Calculated properties

crystal & space group & theory & atomic volume [Å³/atom] \\
\hline
La$_4$PoTe$_3$ & Pm$\bar{3}$m & BEEF-vdW & 35.4 \\